Calculated properties

When tetragonal NaInTe2 (I4/mcm, No. 140) is calculated with HSE06 hybrid DFT, the theoretical smallest direct band-gap energy E_g,dir is 1.56 eV.

When orthorhombic CaAuF7 (Imma, No. 74) is calculated with HSE06 hybrid DFT, the theoretical smallest direct band-gap energy E_g,dir is 3.39 eV.

When tetragonal CsRhF4 (P4/mbm, No. 127) is calculated with HSE06 hybrid DFT, the theoretical smallest direct band-gap energy E_g,dir is 2.58 eV.

We ran HSE06 hybrid DFT on K4AsI (I41/amd) and found that its theoretical smallest direct band-gap energy E_g,dir is 0.90 eV.

We ran r²SCAN+rVV10 on monoclinic BeCN2 (Cm, No. 8) and found that its theoretical smallest direct band-gap energy E_g,dir is 4.43 eV.

When cubic K2CdNiF6 (Fm-3m, No. 225) is calculated with HSE06 hybrid DFT, the theoretical smallest direct band-gap energy E_g,dir is 5.29 eV.

We ran HSE06 hybrid DFT on orthorhombic BiMg2VO6 (Cmcm, No. 63) and found that its theoretical smallest direct band-gap energy E_g,dir is 4.69 eV.

When tetragonal VBrF2 (I41/amd, No. 141) is calculated with r²SCAN+U+rVV10, the theoretical smallest direct band-gap energy E_g,dir is 1.16 eV.

We ran r²SCAN+rVV10 on beta-SrBr2 (Fm-3m, No. 225) and found that its theoretical smallest direct band-gap energy E_g,dir is 4.89 eV.

When orthorhombic MnGeO4 (Cmmm, No. 65) is calculated with r²SCAN+U, the theoretical smallest direct band-gap energy E_g,dir is 1.01 eV.

When tetragonal Tl2HgSiSe4 (I-42m, No. 121) is calculated with HSE06 hybrid DFT, the theoretical smallest direct band-gap energy E_g,dir is 1.32 eV.

We ran DFT (PBE) on tetragonal Ba3WN4 (P-421c, No. 114) (nonmagnetic calculation) and found that its theoretical smallest direct band-gap energy E_g,dir is 1.63 eV.

When orthorhombic Y3SbTe2Cl2 (Cmmm, No. 65) is calculated with HSE06 hybrid DFT, the theoretical smallest direct band-gap energy E_g,dir is 1.36 eV.

We ran HSE06 hybrid DFT on rhombohedral Ba2NH (R-3m, No. 166) and found that its theoretical smallest direct band-gap energy E_g,dir is 2.22 eV.

We ran HSE06 hybrid DFT on monoclinic BeZrN2 (P21/c, No. 14) and found that its theoretical smallest direct band-gap energy E_g,dir is 3.18 eV.

We ran HSE06 hybrid DFT on tetragonal LiErO2 (I4/mcm, No. 140) (remark: 4f levels left out) and found that its theoretical smallest direct band-gap energy E_g,dir is 2.79 eV.

We ran HSE06 hybrid DFT on orthorhombic LiSmO2 (Pnma, No. 62) (remark: 4f levels left out) and found that its theoretical smallest direct band-gap energy E_g,dir is 4.14 eV.

We ran HSE06+D3 on tetragonal Cu2WSe4 (I-42m, No. 121) and found that its theoretical smallest direct band-gap energy E_g,dir is 2.10 eV and its D_calc is 6.68 g/cm^3.

When Na4SiSe2S2 (P21212) is calculated with DFT (PBE), the theoretical smallest direct band-gap energy E_g,dir is 2.35 eV.

We ran HSE06 hybrid DFT on hexagonal LiCrSe2 (P63mc, No. 186) and found that its theoretical smallest direct band-gap energy E_g,dir is 2.04 eV.

We ran HSE06 hybrid DFT on Na2ICl3 (C2/m) and found that its theoretical smallest direct band-gap energy E_g,dir is 2.59 eV.

We ran HSEsol on triclinic NaAl3Te5 (P1, No. 1) and found that its theoretical smallest direct band-gap energy E_g,dir is 2.75 eV and its D_calc is 4.25 g/cm^3.

In the lab, RbCl (Fm-3m) shows a band gap of 8.3 eV. In the lab, RbCl (halite type, Fm-3m) shows a density of 2.8 g/cm³. When B2 RbCl is calculated with r²SCAN0, the theoretical smallest direct band-gap energy E_g,dir is 7.64 eV, the D_calc is 3.33 g/cm^3 and the E_compound − E_competing phases is 23 meV per atom.

When hexagonal SiHBr3 (P63, No. 173) is calculated with HSE06+D3, the theoretical smallest direct band-gap energy E_g,dir is 6.01 eV, the D_calc is 3.10 g/cm^3 and the E_compound − E_competing phases is 8 meV per atom.